Computed values

Calculations on HfI4 adsorbed on a full inhibitor layer of (dimethylamino)trimethylsilane (bound by SiMe3(NMe2) + H* → SiC3H9* + C2H7N; 2.5 per nm²), less one molecule per cell, on amorphous HfO2 surface with an OH density of 6.7 nm⁻² (lateral cell area 1.19 nm², under 10 Pa of gas) with transition-state theory on ωB97M-V//r2SCAN+rVV10 (remark: not checked against measurements; it binds more strongly between the inhibitors; one patch of a glass that a learned potential made; with estimated vibrations) yield a lg θ_eq for molecular adsorption at 250 °C, with no reactions considered of 0.0.

Calculations on CH3C(O)CHCCHC(a) → CH2C(O)CHCCHC(a) + H(a) on the Ru(0001) facet with r2SCAN+rVV10//rev-vdW-DF2 (remark: not checked against measurements) yield a reaction energy relative to isolated adsorbed species, without coadsorbate interactions of -0.41 eV.

With r2SCAN, we obtain for bismuth substituting for silicon in quartz (SiO2) (P3221) (global-minimum configuration found for each charge state) (remark: not checked against measurements) a transition level ε(+/0) measured from the VBM of 1.23 eV, a d(E_T − E_V)/dp, +1/0 level of 89 meV/GPa and a pressure coefficient of the (+1/0) transition level relative to the conduction band, as depth below the CBM of 4 meV/GPa.

With r2SCAN with spin–orbit coupling, we obtain for LaNi2Ge2 (I4/mmm) (relaxed using the r2SCAN functional) a ρ₀λ product along a (constant mean free path approximation) of 12.3 ×10⁻¹⁶ Ω m², a resistivity–mean free path product for transport along c, constant-λ approximation of 9.95 ×10⁻¹⁶ Ω m² and a ρλ product (constant mean free path, from the direction-averaged conductivity) of 11.4 ×10⁻¹⁶ Ω m².

Calculations on one Fe atom on free-standing graphene with a divacancy with HSE06+rVV10 on r2SCAN+rVV10 geometries (remark: the same calculation in r2SCAN+rVV10 missed its lab check) yield a depth of the deepest binding site below the free-atom energy (positive if bound) of 5.40 eV and a relative energy of the deepest site (zero: adatom on pristine sheet) of -5.26 eV.

Calculations on an O atom (bonded to 1 In, 1 Ga and 2 Zn; 3.21 Å from the defect) at an O vacancy (charge +2; the missing O was bonded to 2 In, 1 Ga and 1 Zn; nearest metals Ga at 2.2 Å, In at 2.3 Å, In at 2.6 Å, Zn at 3.7 Å and Zn at 3.7 Å) in reduced-density amorphous InGaZnO4 (ρ = 5.53 g cm⁻³) with r2SCAN (remark: such values missed their lab check; a learned potential made the glass; includes a lasting rearrangement of the glass) yield a ¹⁷O quadrupole coupling constant (C_Q) of -3.76 MHz and a η (EFG) of 0.83.

With rev-vdW-DF2, we obtain for I atom adsorbed on the Al-terminated RuAl(100) surface a shortest adsorbate-to-substrate I–Al bond distance of 2.65 angstrom.

With PBE0-D3(BJ)/SMD//B3LYP-D4, we obtain for Si–O bond breaking in Si(OH)3-OTi(OH)3 (a cluster representing titanium silicate) via H3O⁺-assisted hydrolysis in water (1 M etchant, 3 more waters treated explicitly, associative channel) (remark: this method missed its lab check; the metal has fewer neighbors than in many solids, so may react far more easily than its film; the metal may hold too few waters; forms with a further bridge, which can be much lower, were left out) an effective activation Gibbs energy at 25 °C (maximum rise above the lowest preceding minimum, reactants included) of 72.3 kJ mol⁻¹ and a log10 k (Eyring, per bond, k in s⁻¹, 25 °C, 1 M etchant) of 0.1.

With PBEsol, we obtain for Hf-substituted perovskite SrTiO3 (1 Hf on Ti sites per 4 formula units) (P1 film in (110) orientation, strained -2% along both in-plane directions) (remark: not checked against measurements; for one orientation of the dopants) a lowest Γ-point optical phonon frequency (20-atom cell, no LO-TO splitting) of 51 cm^-1 and a highest long-wavelength optical phonon frequency (20-atom cell, no longitudinal-transverse splitting) of 864 cm^-1.

With r2SCAN+rVV10//rev-vdW-DF2, we obtain for the SiCl adlayer on the Si-terminated TaSi2(10-12) surface (lateral cell area: 1.53 nm²) (remark: not checked against measurements) an average formation energy ΔE_form per adsorbed species at 0.7 adsorbates/nm², with gaseous SiH4, HCl and H2 as references of -1.60 eV, an average formation energy ΔE_form per adsorbed species at 2.6 adsorbates/nm², with gaseous SiH4, HCl and H2 as references of -1.65 eV, an average formation energy ΔE_form per adsorbed species at 3.9 adsorbates/nm², with gaseous SiH4, HCl and H2 as references of -1.64 eV, an average formation energy ΔE_form per adsorbed species at 7.9 adsorbates/nm², with gaseous SiH4, HCl and H2 as references of -1.35 eV, an average formation energy ΔE_form per adsorbed species at 8.5 adsorbates/nm², with gaseous SiH4, HCl and H2 as references of -1.27 eV and an average formation energy ΔE_form per adsorbed species at 11.8 adsorbates/nm², with gaseous SiH4, HCl and H2 as references of -0.81 eV.

Calculations on the reaction MoO2Cl2 → MoO2Cl* + Cl* at a full inhibitor layer of hexanethiol (bound by HexSH → C6H13* + S* + ½ H2; 2.6 per nm²), less one molecule per cell, on clean molybdenum (110) surface (lateral cell area 1.54 nm², under 10 Pa of gas) with transition-state theory on r2SCAN+rVV10 (remark: not checked against measurements; an upper limit; with estimated vibrations) yield a log10 of the reaction probability at 400 °C of 0.0.

Calculations on gaseous WClBr3 (name: tribromochlorotungsten) with ωB97M-V//ωB97X-D3(BJ) yield a W(5d) character of the hole left by vertical ionisation of 61 %, a Br(4p) character of the hole left by vertical ionisation of 28 %, a Cl(3p) character of the hole left by vertical ionisation of 8 % and a root-mean-square (RMS) radius of the orbital from which the electron is removed in vertical ionization of 1.8 angstrom.

Calculations on an intermediate in the gas-phase ligand-exchange reaction TiF4 + Al(C2H5)3 → Ti(C2H5)F3 + Al(C2H5)2F (spin singlet, original and newly formed bonds coexisting) with ωB97X-D3(BJ) yield an entropy relative to the separated reactants at 298 K and 1 bar of -176.8 J/(mol K) and a q_Hirshfeld (first reactant fragment) of -0.18 e.

Calculations on near-interface H interstitial in Si3N4/Si(001) (1.5 Å inside a-Si3N4 from interface 1, coordinated by 1 N (q = +1) or 1 Si (q = -1)) with r2SCAN (remark: one site in one model; shallow levels aren't counted) yield an equilibrium trap charge state with E_F at E_v of Si of 1 e and a thermodynamically stable charge state for E_F at the Si CBM of -1 e.

Calculations on As on Zr's site in monoclinic ZrO2 (P21/c) (charge -1, no free-carrier scattering, 1e20 defects/cm³) with HSE06 (partly with r2SCAN force constants) + T-matrix and Boltzmann transport (remark: the same calculation in r2SCAN missed its lab check on dopants that give free carriers; the defect's scattering is probably a little low; the host's anharmonic force constants fit less well than usual) yield an average defect scattering rate of 1.5 THz phonons from the force-constant difference alone of 0.86 ns⁻¹, an average defect scattering rate of 2 THz phonons from the force-constant difference alone of 3.2 ns⁻¹, an average defect scattering rate of 3 THz phonons from the force-constant difference alone of 30 ns⁻¹, an average defect scattering rate of 4 THz phonons from the force-constant difference alone of 73 ns⁻¹, an average defect scattering rate of 6 THz phonons from the force-constant difference alone of 78 ns⁻¹ and an average defect scattering rate of 8 THz phonons from the force-constant difference alone of 100 ns⁻¹.

Calculations on the band of the symmetric C-H stretch of CH3 bonded to Ge (one mode per cell) at the reacting site after the step SiH3CH3(g) → SiH3* + CH3* (at neighbouring atoms of two dimers in one row (bare Ge and bare Ge)) on otherwise H-covered Si(001)-2×1 (2.4 nm² cell) with PBEsol (remark: not checked against measurements; the product may have lower forms) yield an I_IR per cell (E ⊥ surface) of 1.5 km/mol.